Calculated properties

r²SCAN + Landauer transport run on interstitial O at the asymmetric 22° grain boundary (10 -9 -1 7)/(5 -11 6 7) in hcp Ru, site ranked 2 of 136 from the most stable by a learned potential, 0.84 solute atoms per nm² (remark: this method missed its lab check on pure metals' clean boundaries) finished: specific resistance added to the clean boundary's = 0.028 fΩ m², specific resistance = 0.690 fΩ m², mean electron reflection probability (incident from the (10 -9 -1 7) grain) = 51.8 %, mean electron reflection probability (incident from the (5 -11 6 7) grain) = 52.9 %, Landauer conductance per area = 0.7578 ×10¹⁵ S/m²
r²SCAN + Landauer transport run on O interstitial at the 61.9° Σ17 (1 -5 5)/(-7 -1 1) asymmetric GB of CaF2-type CoSi2, site ranked 26 of 77 from the most stable by a learned potential, 0.99 solute atoms per nm² (remark: this method missed its lab check on pure metals' clean boundaries; may depend on the cell's size; may not be converged) finished: specific resistance added to the clean boundary's = 0.060 fΩ m², specific resistance = 3.03 fΩ m², mean electron reflection probability (incident from the (1 -5 5) grain) = 70.9 %, mean electron reflection probability (incident from the (-7 -1 1) grain) = 70.6 %, Landauer conductance per area = 0.2332 ×10¹⁵ S/m²
PBEsol+SOC + Landauer transport run on tantalum at a Σ5 coincidence-site-lattice symmetric tilt boundary in fcc Ir, (210) plane and [001] tilt axis, substituting for Ir, 6.05 solute atoms per nm² (remark: the same calculation in r2SCAN missed its lab check on pure metals' clean boundaries; may not be converged) finished: specific resistance added to the clean boundary's = 0.658 fΩ m², specific resistance = 1.15 fΩ m², mean electron reflection probability = 69.3 %, Landauer conductance per area = 0.6003 ×10¹⁵ S/m²
LAK + Landauer transport run on Σ9(221)[1-10] STGB in CsCl-type RuAl with Si substituted for Al, 3.75 solute atoms per nm² (remark: the same calculation in r2SCAN missed its lab check on pure metals' clean boundaries; may not be converged) finished: specific resistance added to the clean boundary's = 0.008 fΩ m², specific resistance = 0.909 fΩ m², mean electron reflection probability = 55.6 %, Landauer conductance per area = 0.6116 ×10¹⁵ S/m²
r²SCAN + Landauer transport run on Al substituting for Cu at the asymmetric 37° grain boundary (-4 -3 5)/(-1 0 1) in θ-CuAl2, lowest arrangement found, 3.47 antisite atoms per nm² (remark: this method missed its lab check on pure metals' clean boundaries; includes any change in the boundary's own structure) finished: specific resistance added to the clean boundary's = -0.065 fΩ m²
PBEsol + Landauer transport run on H at the grain boundary of a Σ7 (321)[-111] symmetric tilt bicrystal of bcc Mo, interstitial, 2.69 solute atoms per nm² (remark: the same calculation in r2SCAN missed its lab check on pure metals' clean boundaries; may not be converged) finished: specific resistance added to the clean boundary's = 0.006 fΩ m², specific resistance = 0.744 fΩ m², mean electron reflection probability = 47.8 %, Landauer conductance per area = 0.6428 ×10¹⁵ S/m²
LAK + Landauer transport run on substitutional Sn on the Al site at the Σ5(310)[001] symmetric tilt grain boundary of CsCl-type NiAl, 3.86 solute atoms per nm² (remark: the same calculation in r2SCAN missed its lab check on pure metals' clean boundaries; may not be converged) finished: specific resistance added to the clean boundary's = 0.147 fΩ m², specific resistance = 0.742 fΩ m², mean electron reflection probability = 42.5 %, Landauer conductance per area = 0.5732 ×10¹⁵ S/m²
LDA + Landauer transport run on Co at the Σ5 (310)[001] symmetric tilt grain boundary in fcc Rh, substituting for Rh, 1.09 solute atoms per nm² (remark: the same calculation in r2SCAN missed its lab check on pure metals' clean boundaries; what a magnetic solute adds depends strongly on the functional; may not be converged) finished: specific resistance added to the clean boundary's = -0.008 fΩ m², specific resistance = 0.534 fΩ m², mean electron reflection probability = 55.7 %, Landauer conductance per area = 1.043 ×10¹⁵ S/m²